Computed values

Calculations on bis(acetylacetonato)dioxomolybdenum adsorbed on a full inhibitor layer of (dimethylamino)trimethylsilane (bound by SiMe3(NMe2) → SiC5H14N* + ½ H2; 2.0 per nm²) on bare W(110) (1.48 nm² cell, gas at 10 Pa) with transition-state theory on rev-vdW-DF2//r2SCAN+rVV10 (remark: not checked against measurements; the inhibitors move aside, over an unknown barrier; with estimated vibrations) yield a log10 θ$_{eq}$ of the intact molecule at 250 °C, neglecting reactions of 0.0. With transition-state theory on ωB97M-V//r2SCAN+rVV10, we obtain for trichloro(cyclopentadienyl)hafnium adsorbed on a full inhibitor layer of butanethiol (bound by BuSH + OH* → C4H9S* + H2O; 3.3 per nm²), less one molecule per cell, on OH-terminated amorphous HfO$_{2}$ (6.7 OH nm⁻²) (in-plane cell area 1.19 nm², pressure of the gas 10 Pa) (remark: not checked against measurements; one patch of a glass that a learned potential made; with estimated vibrations) a log10 θ$_{eq}$ of the intact molecule at 250 °C, neglecting reactions of 0.0.